DFT results

Formula  System  Theory  Remark  Result
P_Ti substitutional defect at the (131) twin boundary in C54-type TiSi$_2$  most stable site, one solute atom per 0.73 nm², with a the shortest axis and c the longest  r²SCAN  -  d$_{min}$(P-Si) at the P solute 2.43 Å; d$_{min}$(P-Ti) at the P solute 2.46 Å; Bader charge of the phosphorus solute -1.15 e; Voronoi volume of the P solute 13.7 Å^3
P substituting for Ti at the coincidence interface of C54 TiSi2(001) with Ti-terminated TiN(111)  most stable site, one solute atom per 1.38 nm², matched at 7:19 surface cells, rotated by 4.2°, TiN strained by -3.1% and -3.6%, with a the shortest axis and c the longest  r²SCAN  an idealized interface, with no sites tried inside the TiN; the host has moments that may be an artifact; the interface was relaxed in a higher electronic state  d$_{min}$(P-Si) at the P solute 2.24 Å; d$_{min}$(P-Ti) at the P solute 2.73 Å; Bader charge of the phosphorus solute -1.54 e; Voronoi volume of the P solute 17.1 Å^3
P substituting for W at the coincidence interface of tetragonal WSi2(110) with Si-terminated 3C-SiC(111)  lowest-energy site, one solute atom per 0.71 nm², 4:9 surface unit cell match, twist angle 0.2°, SiC strain -1.7% and -2.5%  r²SCAN  an idealized interface, with no sites tried inside the SiC  d$_{min}$(P-Si) at the P solute 2.21 Å; d$_{min}$(P-C) at the P solute 2.93 Å; Bader charge of the phosphorus solute -1.67 e; Voronoi volume of the P solute 15.2 Å^3
NiSi$_2$ (fluorite, C1), Σ11 (113)[1-10] symmetric tilt GB, P on Ni site  most energetically favourable site, 1 impurity atom per 0.72 nm²  r²SCAN  -  d$_{min}$(P-Si) at the P solute 2.29 Å; Bader charge of the phosphorus solute -1.64 e; Voronoi volume of the P solute 14.9 Å^3
P substituting for Si at the coincidence interface of C54 TiSi2(001) with Si-terminated 3C-SiC(111)  most stable site, one solute atom per 0.59 nm², matched at 3:7 surface cells, rotated by 10.7°, SiC strained by 1.6% and 1%, with a the shortest axis and c the longest  r²SCAN  an idealized interface, with no sites tried inside the SiC  d$_{min}$(P-Si) at the P solute 2.29 Å; d$_{min}$(P-Ti) at the P solute 2.51 Å; Bader charge of the phosphorus solute -1.52 e; local magnetic moment of the P solute from Hirshfeld analysis 0.00 μB; Voronoi volume of the P solute 15.0 Å^3
P substituting for Ni at the NiAl(110)/Si-terminated 3C-SiC(111) coincidence interface  lowest-energy site, one solute atom per 1.16 nm², 10:14 surface unit cell match, twist angle 10.9°, SiC strain 1.4% and -0.6%  r²SCAN  an idealized interface, with no sites tried inside the SiC  d$_{min}$(P-Si) at the P solute 2.22 Å; d$_{min}$(P-Al) at the P solute 2.30 Å; d$_{min}$(P-Ni) at the P solute 2.34 Å; d$_{min}$(P-C) at the P solute 3.01 Å; Bader charge of the phosphorus solute -1.95 e; Voronoi volume of the P solute 14.8 Å^3